Crystal, Symmetry, Case, Functional, Result
MoIr₂Al, No. 123, on the lattice of MoNi2Al, DFT-LDA, density of states within about 0.2 eV of the Fermi level 0.299 states/eV per atom; mean Fermi velocity 7.075 10⁵ m/s
HfTiSi, Ima2, -, r2SCAN meta-GGA, volume 17.0 Å³ per atom
MgHgSi₂As₃P, No. 1, -, DFT (PBEsol), hole mass (harmonic mean over directions) 0.223 m_e; shear modulus (Hill average) 31.23 GPa; Young's modulus (Hill average) 81.32 GPa; Poisson's ratio (Hill average) 0.302; longitudinal speed of sound in a polycrystal 4.744 km/s
LaY₃Te₄F₄, No. 10, -, r2SCAN meta-GGA, hole mass (harmonic mean over directions) 0.387 m_e; highest zone-centre vibration of the computed cell 401.1 cm⁻¹